| formula | case | method | nearest surface Al distance from adsorbate Ru [Å] | shortest Ru_ads–Ru_surf distance [Å] | nearest surface Al distance from adsorbate O [Å] | longest intra-adsorbate C-C bond length [Å] | maximum C–O bond distance in the adsorbate [Å] | ruthenium–carbon bond length in the adsorbate [Å] |
|---|---|---|---|---|---|---|---|---|
| Ru(acac) adsorbed on Al-terminated RuAl(100) | acac: acetylacetonate | rev-vdW-DF2 | 2.36 | 3.02 | 1.84 | 1.50 | 1.31 | 2.24 |